First-principles data

r2SCAN+D4 run on C2ONSF (Pca21) finished: lattice energy (E_latt) = 50.9 kJ mol⁻¹
rev-vdW-DF2 run on P2Cl4 (P-1) finished: lattice energy (E_latt) = 66.7 kJ mol⁻¹
r2SCAN+D4 run on C3N3F3 (C2/c) finished: lattice energy (E_latt) = 46.5 kJ mol⁻¹